First-principles data

Q: What does r2SCAN with semicore states give for an O atom (bonded to 2 In and 1 Ga at 1.89 to 2.16 Å) in amorphous In-Ga-Zn-O (In:Ga:Zn = 1:4:1) (defect-free, quenched sample 4) (remark: such values missed their lab check; a learned potential made the glass)?
A: The quadrupole coupling C_Q of ¹⁷O is 5.09 MHz.

Q: What does DFT (PBEsol) give for MoSi2 (space group I4/mmm) (remark: not checked against measurements; may not be converged with the cell's size)?
A: The Schottky defect formation energy per formula unit (defects far apart) is 7.11 eV, the antisite pair formation energy (defects far apart) is 8.79 eV, the Mo Frenkel pair formation energy (defects far apart) is 12.14 eV and the Si Frenkel pair formation energy (defects far apart) is 7.53 eV.

Q: What does DFT (r2SCAN) give for vacancy-mediated migration of Ca in pentatitanium trisilicide (space group P63/mcm) (on Ti's site, paired with a vacancy of Ti)?
A: The magnetic moment of Ca (at the transition state) is 0 μB, the relaxation volume (at the transition state) is 14.4 Å³, the shortest Ca-Si distance (at the transition state) is 2.69 Å and the shortest Ca-Ti distance (at the transition state) is 3.06 Å.

Task: estimate the DFT (r2SCAN) result for an O atom (bonded to 3 In and 1 Ga; 2.73 Å from the defect) at an O vacancy holding two H (charge +2; as one H on metal and a hydroxyl; the missing O was bonded to 3 In and 1 Ga; nearest metals Ga at 2.0 Å, In at 2.1 Å, In at 2.2 Å, In at 2.4 Å and In at 3.6 Å) in amorphous oxide of In and Ga in the atomic ratio 3:1 (remark: such values missed their lab check; a learned potential made the glass).
Answer: quadrupole coupling C_Q of ¹⁷O -2.57 MHz and field-gradient asymmetry η 0.35

Task: estimate the HSE06 ΔSCF result for a Si atom (bonded to 3 N at 1.71 to 1.80 Å and 1 Si at 2.26 Å; 2.3 Å from the defect's centre; 3.6 Å into the amorphous Si3N4 from the interface) at an N vacancy (charge -1; 3.2 Å into the amorphous Si3N4 from the interface) in a stack of Si3N4/Si(001) stack (remark: atoms' shifts narrowly missed their lab check; one small model of the interface; the frozen core made Si's shifts 12% too large in test molecules; includes this model's interface dipole).
Answer: core-level Si 2p binding-energy shift (relative to the mean line inside the Si without the defect) 1.20 eV

Task: estimate the LAK on r2SCAN geometries result for an O atom (bonded to 1 In and 2 Ga; to 1 In, 2 Ga and 1 Zn without the defect; 3.23 Å from the defect) at interstitial H (charge -1; as H on metal; nearest metals In at 1.8 Å, In at 2.3 Å, Ga at 2.4 Å, Ga at 2.7 Å and Ga at 3.1 Å) in amorphous In-Ga-Zn-O (In:Ga:Zn = 1:3:2) (remark: such values missed their lab check; a learned potential made the glass; usually not the lowest form at this charge; includes a lasting rearrangement of the glass).
Answer: quadrupole coupling C_Q of ¹⁷O 3.95 MHz

Task: estimate the harmonic transition-state theory on optB88-vdW//rev-vdW-DF2 result for the elementary step BH3(ad) → BH2(ad) + H(ad) on acac-modified Mo(110) (ligand density 2.3 nm⁻²) (1.75 nm² cell, acac: acetylacetonate) (remark: the same calculation in rev-vdW-DF2 missed its lab check on clean surfaces' barriers; the layer rearranges into a higher form than its reference, and a lower one may exist; the layer has a lower arrangement that the search missed; the barrier may be too high, as the path starts above the reactants' lowest state).
Answer: log10 of the backward rate constant in s⁻¹ (300 °C, per site at unit coverages) 9.0

Task: estimate the PBEsol on r2SCAN geometries result for an interstitial Pt in organosilicate glass (SiCOH) with CH2 making up a quarter of the inter-silicon bridges (Fermi level at mid-gap) (remark: not checked against measurements; the glass is a bond-switching model).
Answer: most stable charge state 0.00 e

Q: What does LAK on r2SCAN geometries give for an In atom (bonded to 5 O; 2.76 Å from the defect) at an O vacancy (charge +2; the missing O was bonded to 4 In; nearest metals In at 2.2 Å, In at 2.4 Å, In at 2.7 Å, In at 2.8 Å and In at 3.5 Å) in amorphous In-Ga-Zn-O (In:Ga:Zn = 10:1:1) (remark: such values missed their lab check, which had only other elements; a learned potential made the glass)?
A: The quadrupole coupling C_Q of ¹¹⁵In is 321 MHz.

Q: What does r2SCAN on r2SCAN+rVV10 geometries give for a free-standing (-111) slab of monoclinic (P21/c) Hf0.5Zr0.5O2 with 6 cation layers (Hf and Zr in alternate planes, bare, doped with 2 Sm for Hf and 1 O vacancy per 44 Å² cell, dopants in the second cation layer) (remark: the same calculation in r2SCAN+rVV10 missed its lab check; includes a move of the O vacancy to the surface)?
A: The segregation energy from the film's middle (negative if favorable) is -0.486 eV per Sm.

Q: What does CCSD(T)//ωB97X-D3(BJ) give for the protolytic elimination of CH4 from SiCl(CH3)3 + CH3CH2OH to form SiCl(CH3)2(OCH2CH3) in the gas phase?
A: The reaction enthalpy at 298 K is -113.8 kJ/mol.

Q: What does rev-vdW-DF2 give for Pt(111): cyclo[CH2CH2CHCHCH2CHCHCH]* → cyclo[CCHCH2CH2CHCHCH2CH]* + H* (remark: not checked against measurements)?
A: The reaction energy (each species adsorbed separately) is 0.06 eV.

Task: estimate the RPBE ΔSCF on r2SCAN+rVV10 geometries result for an F atom (bonded to Al of the surface; one of 2 alike) of reacted MoF6 (split into F4Mo (on Al) and 2 × F (on Al)) on pristine aluminum (111) substrate (coverage 0.91 per nm²) (remark: not checked against measurements; other products may be lower).
Answer: core-level F 1s binding-energy shift (relative to F bonded to Mo in gaseous MoF6, after adding the adsorbate-free surface's work function) -5.26 eV

Task: estimate the r2SCAN+rVV10 result for EtOH adsorbed on bare zinc-blende ZnS(110) (coverage 0.82 per nm², intact).
Answer: shortest bond from adsorbate O to surface Zn 2.08 Å, shortest hydrogen bond (O-H···S, from the adsorbate's H to the acceptor) 2.56 Å, largest change in C-O bond length on adsorption 0.024 Å and largest change in O-H bond length on adsorption 0.013 Å

Task: estimate the LAK on r2SCAN geometries result for an O atom (bonded to 2 In and 1 Ga; 3.91 Å from the defect) at interstitial H (charge +1; as a hydroxyl; nearest metals Ga at 2.4 Å, Ga at 2.7 Å, In at 2.8 Å, In at 2.8 Å and In at 2.8 Å) in amorphous oxide of In and Ga in the atomic ratio 1:1 (remark: such values missed their lab check; a learned potential made the glass).
Answer: quadrupole coupling C_Q of ¹⁷O 4.11 MHz

Task: estimate the DFT (r2SCAN) result for a Ga atom (bonded to 4 O; 3.41 Å from the defect) at an O vacancy holding two H (charge +2; as one H on metal and a hydroxyl; the missing O was bonded to 2 Ga and 1 Zn; nearest metals Ga at 1.8 Å, Ga at 2.1 Å, Zn at 2.5 Å, Ga at 2.9 Å and Ga at 3.1 Å) in amorphous oxide of Ga and Zn in the atomic ratio 5:1 (remark: not checked against measurements; a learned potential made the glass; without the cell's charged background, about 0.2 eV higher per unit of positive charge; with the core hole its sign may differ).
Answer: initial-state Ga 1s binding-energy shift (relative to its element's mean in the defect-free film) -0.24 eV and initial-state Ga 1s binding-energy shift (relative to the same atom without the defect) 0.06 eV